Calculated properties

H<sub>2</sub>Se adsorbed on a bare TiN(100) slab, molecularly adsorbed at 0.86 per nm² by rev-vdW-DF2 (remark: the program warned about an electronic state) -> shortest adsorbate–surface Se–Ti distance 2.81 Å